Computed values

Task: estimate the r2SCAN+rVV10 result for the (10-3) surface of LiInI4 (space group P21/c) (remark: perhaps lowered by a distortion).
Answer: surface formation energy 0.1 J/m2

Q: What does DFT-HSE06 give for BiGaO3 (space group C2/c)?
A: The computed smallest direct band-gap energy Eg,dir is 4.00 eV.

Q: What does DFT-r2SCAN give for the (2 0 3) face of Mn-Zn-Al compound Mn2ZnAl3 (space group Pmma, No. 51)?
A: The work function Φ is 4.4 eV.

Task: estimate the r2SCAN+U result for Li2V2P6O18·14H2O (space group P1).
Answer: ρ 2.18 g/cm³ and formation energy ΔEcp relative to the most competing phases 29 meV/atom

Task: estimate the DFT-r2SCAN result for the (3 2 1) face of calcium magnesium platinum silicide Ca4MgPtSi2 (space group I4/mcm, No. 140) (remark: perhaps lowered by a distortion).
Answer: surface formation energy 0.9 J/m2

Q: What does r2SCAN+rVV10 give for Ti3PtP2 (space group P-6m2)?
A: The net spin moment is 0.0 μB per atom.

Q: What does DFT-r2SCAN give for the (1 0 0) face of magnesium zinc selenide MgZnSe2 (space group Pna2_1, No. 33)?
A: The surface formation energy is 0.4 J/m2.

Q: What does HSE06+D3 give for GeSi2Te5 (space group P2_1/c, No. 14)?
A: The computed smallest direct band-gap energy Eg,dir is 1.40 eV and the ρ is 5.33 g/cm³.

Q: What does DFT-r2SCAN give for the iridium germanide IrGe (space group P6_3/mmc, No. 194)?
A: The modulus of rigidity (G) is 77 GPa and the Young's modulus is 206 GPa.

Task: estimate the DFT-r2SCAN result for RuB (space group P-6m2) (no spin).
Answer: formation energy per atom -0.4 eV/atom

Q: What does r2SCAN+rVV10 give for ScNbOSe3 (space group R-3m, No. 166)?
A: The average volume per atom is 19 Å3/atom.

Q: What does r2SCAN+rVV10 give for Rb12GaGe4NbS18 (space group Cm, No. 8)?
A: The bulk modulus K is 20 GPa.